Calculated properties

DFT-LDA predicts that a free-standing 2D crystal of MoS2 (-1.6% uniaxial strain in its plane, at right angles to a shortest lattice vector) has a lowest optical phonon at the zone centre (negative if imaginary) of 290.2 cm⁻¹. GGA-PBEsol predicts that InAl2Bi3 (P3m1, trigonal) has a lowest optical phonon at the zone centre (negative if imaginary) of 24.96 cm⁻¹. r2SCAN+rVV10 gives CrCl3 (R-3, rhombohedral) (on the lattice of CrBr3) a lowest optical phonon at the zone centre (negative if imaginary) of 101.9 cm⁻¹. PBEsol+U gives CdInAlO4 (R3m, rhombohedral) (on the lattice of MgInAlO4) a lowest optical phonon at the zone centre (negative if imaginary) of 54.18 cm⁻¹. PET-OMat-S (machine-learned potential) gives Li2CuClBr2 (P3m1, trigonal) a lowest optical phonon at the zone centre (negative if imaginary) of -52.66 cm⁻¹. PET-MAD-S 1.6 (machine-learned potential) predicts that Re (P63/mmc, hexagonal) has a lowest optical phonon at the zone centre (negative if imaginary) of 82.08 cm⁻¹. PET-OMat-S (machine-learned potential) predicts that Sr2InSbS6 (Pmm2, orthorhombic) has a lowest optical phonon at the zone centre (negative if imaginary) of 34.85 cm⁻¹. r2SCAN meta-GGA gives PbCdSe2 (R-3m, rhombohedral) a lowest optical phonon at the zone centre (negative if imaginary) of 56.49 cm⁻¹. MACE-MPA-0 (machine-learned potential) predicts that TaNbWC3 (Imm2) has a lowest optical phonon at the zone centre (negative if imaginary) of -42.82 cm⁻¹. DFT-LDA predicts that L10 FePt (+1% biaxial strain in the (001) plane, other dimensions held) has a lowest optical phonon at the zone centre (negative if imaginary) of 163.5 cm⁻¹. Stillinger-Weber (force field) gives CdZnSSe (R3m) (-0.5% biaxial strain in the (0001) plane) a lowest optical phonon at the zone centre (negative if imaginary) of 93.79 cm⁻¹. vdW-DF-C09 gives Ta2ReRu (Fm-3m, cubic) a lowest optical phonon at the zone centre (negative if imaginary) of 159.2 cm⁻¹. PET-MAD-S 1.6 (machine-learned potential) gives anti-CdCl2-type Cs2O (-2.25% biaxial strain in the (0001) plane) (remark: doubtful: it relaxed to a cell whose proportions differ from the given one's by over 8%) a lowest optical phonon at the zone centre (negative if imaginary) of 51.68 cm⁻¹. GGA-PBE predicts that hexagonal WSi2 (-3% biaxial strain in the (0001) plane) has a lowest optical phonon at the zone centre (negative if imaginary) of 152.0 cm⁻¹. GGA-PBE predicts that MgAl2O4 (R3m, rhombohedral) (-1.5% biaxial strain in the (0001) plane) has a lowest optical phonon at the zone centre (negative if imaginary) of 224.6 cm⁻¹, a mean electronic relative permittivity of 3.112, a long-wavelength refractive index (mean over directions) of 1.764 and a birefringence (extraordinary less ordinary index) of 0.006. In the lab, unstrained MgAl2O4 (Fd-3m) shows an electronic permittivity of 3 (from n squared). In the lab, unstrained MgAl2O4 (cubic spinel, Fd-3m) shows a refractive index of 1.72 (ceramic). GGA-PBEsol predicts that ordered Ge0.75Si0.25 (C2/m, monoclinic) (+1.6% biaxial strain in the (100) plane, other dimensions held) has a lowest optical phonon at the zone centre (negative if imaginary) of 83.37 cm⁻¹. PET-OMat-S (machine-learned potential) gives W6PtCu (Pm-3) a lowest optical phonon at the zone centre (negative if imaginary) of 69.83 cm⁻¹. r2SCAN meta-GGA predicts that ordered In0.25Ga0.75As (P-43m, cubic) has a lowest optical phonon at the zone centre (negative if imaginary) of 66.57 cm⁻¹. GGA-PBEsol predicts that ordered Cd0.5Hg0.5Se (P3m1, trigonal) (-1.5% biaxial strain in the (11-20) plane) has a lowest optical phonon at the zone centre (negative if imaginary) of 23.65 cm⁻¹. PET-OMAD-S (machine-learned potential) gives AuIn4 (Ccce, orthorhombic) a lowest optical phonon at the zone centre (negative if imaginary) of 24.21 cm⁻¹. rigid-ion Morse (force field) predicts that Mg3Zn4O7 (Imm2, orthorhombic) has a lowest optical phonon at the zone centre (negative if imaginary) of 50.54 cm⁻¹. PBE+D3(BJ) predicts that ordered AlTe0.5Se0.25S0.25 (P3m1, trigonal) (-3% biaxial strain in the (0001) plane) has a lowest optical phonon at the zone centre (negative if imaginary) of 20.77 cm⁻¹. PET-OMAD-S (machine-learned potential) gives Pb2BeS2Se (P3m1) a lowest optical phonon at the zone centre (negative if imaginary) of -88.86 cm⁻¹. PET-MAD-S 1.6 (machine-learned potential) predicts that ordered Sn0.0625Ge0.5625Si0.375 (P3m1, trigonal) has a lowest optical phonon at the zone centre (negative if imaginary) of 31.63 cm⁻¹. MACE-MPA-0+D3(BJ) (machine-learned potential) predicts that BeCd4Zn3S8 (Pm) has a lowest optical phonon at the zone centre (negative if imaginary) of 34.05 cm⁻¹. r2SCAN+SOC gives Cs2SnBr6 (Fm-3m, cubic) a lowest optical phonon at the zone centre (negative if imaginary) of 33.03 cm⁻¹. SevenNet-l3i5 (machine-learned potential) gives Co3IrSi8 (Cmmm, orthorhombic) a lowest optical phonon at the zone centre (negative if imaginary) of 36.36 cm⁻¹. GGA-PBEsol predicts that ordered Si0.5Ge0.5 (Pmma, orthorhombic) (at 1.5 GPa) has a lowest optical phonon at the zone centre (negative if imaginary) of 88.95 cm⁻¹. GGA-PBEsol gives InAlO3 (P63/mmc, hexagonal) (at 4.5 GPa) a lowest optical phonon at the zone centre (negative if imaginary) of 92.51 cm⁻¹, a mean electronic relative permittivity of 3.900 and a long-wavelength refractive index (mean over directions) of 1.975. PET-OMat-S (machine-learned potential) gives Ru3Co2Ni3 (P-4m2) a lowest optical phonon at the zone centre (negative if imaginary) of 126.9 cm⁻¹. PET-OMat-S (machine-learned potential) gives NiCu4 (R-3m, rhombohedral) a lowest optical phonon at the zone centre (negative if imaginary) of 69.76 cm⁻¹. MACE-MPA-0 (machine-learned potential) gives NbW2 (Fmmm) a lowest optical phonon at the zone centre (negative if imaginary) of 116.6 cm⁻¹.